HSE06 on r²SCAN geometries predicts that an O atom (bonded to 1 In and 3 Ga; 3.44 Å from the defect) at interstitial H (charge +1; as a hydroxyl; nearest metals Ga at 2.3 Å, Zn at 2.3 Å, Ga at 2.4 Å, Ga at 2.5 Å and In at 2.8 Å) in amorphous oxide with a metal composition of In:Ga:Zn = 1:4:1 (remark: such values missed their lab check; a learned potential made the glass) has a ¹⁷O quadrupolar coupling constant C_Q of 3.77 MHz.

DFT-r2SCAN predicts that an O atom (bonded to 3 In and 1 Ga; 1.71 Å from the defect) at an O vacancy (charge +2; the missing O was bonded to 2 In and 1 Ga; nearest metals In at 2.0 Å, In at 2.1 Å, Ga at 2.4 Å, In at 2.9 Å and Ga at 3.4 Å) in amorphous In-Ga oxide (In:Ga = 2:1) (remark: such values missed their lab check; a learned potential made the glass; includes a lasting rearrangement of the glass; the sign means little, as η is near 1) has a ¹⁷O quadrupolar coupling constant C_Q of -1.46 MHz and an EFG asymmetry parameter η of 0.99.

DFT-r2SCAN predicts that an O atom (bonded to 1 In and 2 Ga; 3.11 Å from the defect) at an O vacancy (charge 0; the missing O was bonded to 1 In and 2 Ga; nearest metals Ga at 1.5 Å, Ga at 1.7 Å, In at 2.7 Å, Ga at 3.3 Å and Zn at 3.6 Å) in amorphous oxide with a metal composition of In:Ga:Zn = 3:2:1 (remark: such values missed their lab check; a learned potential made the glass; the sign means little, as η is near 1) has a ¹⁷O quadrupolar coupling constant C_Q of 4.48 MHz and an EFG asymmetry parameter η of 0.97.

LAK on r²SCAN geometries gives an O atom (bonded to 2 Ga and 1 Zn at 1.87 to 1.99 Å) in amorphous Ga-Zn-O with Ga:Zn = 1:1 (no defects, quench #6) (remark: such values missed their lab check; a learned potential made the glass) a ¹⁷O quadrupolar coupling constant C_Q of 5.55 MHz.

LAK on r²SCAN geometries gives an O atom (bonded to 1 In and 3 Ga at 1.93 to 2.43 Å) in amorphous In-Ga-O with In:Ga = 1:2 (no defects, quench #3) (remark: such values missed their lab check; a learned potential made the glass; the sign means little, as η is near 1) a ¹⁷O quadrupolar coupling constant C_Q of 2.77 MHz.

DFT-r2SCAN predicts that an O atom (bonded to 2 Ga and 1 Zn; 3.74 Å from the defect) at an O vacancy holding one H (charge +1; as H on metal; the missing O was bonded to 3 Ga; nearest metals Ga at 1.9 Å, Ga at 2.0 Å, Ga at 2.1 Å, Ga at 3.0 Å and Ga at 3.5 Å) in amorphous Ga-Zn-O with Ga:Zn = 5:1 (remark: such values missed their lab check; a learned potential made the glass; the sign means little, as η is near 1) has a ¹⁷O quadrupolar coupling constant C_Q of -5.35 MHz and an EFG asymmetry parameter η of 0.94.

LAK on r²SCAN geometries predicts that an O atom (bonded to 1 In and 3 Ga at 1.92 to 2.43 Å) in amorphous In-Ga-Zn oxide (In:Ga:Zn = 2:3:1) (defect-free, quenched sample 6) (remark: such values missed their lab check; a learned potential made the glass) has a ¹⁷O quadrupolar coupling constant C_Q of 2.63 MHz.

LAK on r²SCAN geometries gives an O atom (bonded to 3 Ga; 2.80 Å from the defect) at an O vacancy (charge +2; the missing O was bonded to 1 In and 2 Ga; nearest metals Ga at 2.2 Å, In at 2.3 Å, Ga at 2.7 Å, Ga at 2.9 Å and Ga at 3.3 Å) in amorphous In-Ga-O with In:Ga = 1:5 (remark: such values missed their lab check; a learned potential made the glass) a ¹⁷O quadrupolar coupling constant C_Q of 4.47 MHz.